DFT results

When the reaction O-H* + AlMe3 → O-AlMe2* + CH4 (AlMe3 = trimethylaluminium) at a full inhibitor layer of (dimethylamino)trimethylsilane (bound by SiMe3(NMe2) + H* → SiC3H9* + C2H7N; 2.8 per nm²) on a-SiO₂ with a surface OH coverage of 4.1 per nm² (1.45 nm² slab cell, gas phase at 10 Pa) is calculated with transition-state theory on rev-vdW-DF2//r2SCAN+rVV10 (remark: not checked against measurements; one patch of a glass that a learned potential made; the slab has a lower form; with estimated vibrations), the Arrhenius activation energy of the reaction from the adsorbed state (250 °C) is 1.12 eV, the log10 of the rate constant of the reaction from the adsorbed state in s⁻¹ (250 °C) is -2.5, the log10 of the reverse rate constant in s⁻¹ (250 °C) is -10.7 and the log10 of the reaction probability per collision (250 °C) is -15.0.